## bare amorphous Al2O3, C atom (in C4H12NSi; bonded to 3 H and N; one of 2 alike) of reacted SiMe3(NMe2) (split into C4H12NSi (on Al and O) and CH3 (on Al)), coverage 0.90 per nm²
HSE06 ΔSCF on r²SCAN+rVV10 geometries results
remark: not checked against measurements; one small patch, and a learned potential made the glass; other products may be lower
C 1s core-level shift relative to C bonded to 3 H and one N in gas-phase SiMe3(NMe2): 0.59 eV

## unmodified cobalt (0001), ordered monolayer of the carboxylic acid C8H8O2 (R-COOH → RCOO* + ½ H2, R = benzyl), surface density 4.76 molecules per nm², 2 in each cell
r²SCAN+rVV10 on rev-vdW-DF2 geometries results
remark: not checked against measurements; uncertain by about 0.2 μB
adsorption-induced change in the spin magnetic moment of the ferromagnetic slab: 0.3 μB per molecule

## Nb-doped 2H-MoTe2 (P63/mmc) with 4.17% of Mo sites substituted (5.4×10²⁰ cm⁻³), bulk layered structure, periodically repeated neutral impurities, r2SCAN+rVV10 lattice of the pure host, spin-orbit coupling not included
r²SCAN on r²SCAN+rVV10 geometries results
remark: not checked against measurements
K electron valley energy relative to the conduction band bottom in the undoped host: 0.139 eV
change on doping in the energy of the conduction valley at K relative to the band edge: 0.015 eV
depth of the valence valley at K below the valence band edge in the undoped host: 0.071 eV
shift on doping of the K hole-valley depth below the valence band maximum: -0.027 eV

## clean AlSb(110), reaction H2O(g) → OH* + H* (dissociative adsorption; OH goes to the Al atom and H to the Sb atom) at two bonded surface atoms (bare Al and bare Sb), 1.61 nm² cell
transition-state theory on ωB97M-V//r²SCAN+rVV10 results
remark: r2SCAN+rVV10 missed its lab check on barriers
log10 r (r in s⁻¹ per free site), from the gas phase at 1 Torr and 400 °C: 2.4
log10 r (r in s⁻¹ per free site), from the gas phase at 1 Torr and 550 °C: 2.5
log10 r (r in s⁻¹ per free site), from the gas phase at 1 Torr and 700 °C: 2.6
log10 of the rate constant in s⁻¹ from the adsorbed state at 400 °C: 4.4
log10 of the rate constant in s⁻¹ from the adsorbed state at 550 °C: 6.0
log10 of the rate constant in s⁻¹ from the adsorbed state at 700 °C: 7.1

## gallium(III) nitride (GaN), (Zn_Ga + Mg_Ga) complex, charge 0, spin 1, about Cs symmetry, nucleus: Zn with 4 N at 1.97 to 2.08 Å, part of the defect, 2.08 Å from the atom with the most spin
r²SCAN on HSE06 geometries results
remark: probably depends on the cell's size
⁶⁷Zn electric quadrupole coupling e²qQ/h: 20.8 MHz
spin density integrated over the atom's Voronoi cell: 0.059 electrons

## amorphous In-Ga-Zn-O (In:Ga:Zn = 3:2:1), O atom (bonded to 1 In and 2 Ga; to 2 In and 2 Ga without the defect; 2.50 Å from the defect) at an O vacancy (charge +2; the missing O was bonded to 3 In; nearest metals In at 2.0 Å, In at 2.3 Å, In at 2.4 Å, Ga at 3.1 Å and Ga at 3.4 Å)
HSE06 on r²SCAN geometries results
remark: such values missed their lab check; a learned potential made the glass
¹⁷O C_Q: 4.67 MHz

## extra O atom at an interstitial site near the amorphous ZrO2/amorphous Al2O3 interface, 4.4 Å past interface 2 into the amorphous ZrO2, for q = +2 bound to 2 O + 1 Zr, for q = -2 bound to 3 Zr
hybrid DFT (HSE06) results
remark: one site in one model; a metastable level; includes a wider rearrangement of the stack; the defect moves or rebonds away from this site; its depth differs with its charge; this method missed its lab check; includes rebonding
vertical CTL (-1 → -2) referenced to the VBM of a-ZrO2: 3.48 eV
Franck-Condon relaxation energy in charge state -2 after the vertical transition from -1: 1.89 eV
vertical CTL (-2 → -1) referenced to the VBM of a-ZrO2: 0.09 eV
Franck-Condon relaxation energy in charge state -1 after the vertical transition from -2: 1.50 eV
configuration coordinate displacement ΔQ for the -1/-2 transition: 6.1 amu^½ Å

## reaction Ni(CH2CHCH2)(Cp)* + H* → Ni(CH2CHCH2)* + CpH* on Si-terminated NiSi2(111) precovered with 5.2 H per nm², A = 1.15 nm²
optB88-vdW//rev-vdW-DF2 results
remark: the same calculation in rev-vdW-DF2 missed its lab check on clean surfaces' barriers; the barrier may be too high, as the path starts above the reactants' lowest state; the barrier may be too low, as DFT didn't follow the whole path; a lower path may have been missed; DFT didn't follow the whole path
activation barrier from reactants adsorbed at infinite separation: 1.17 eV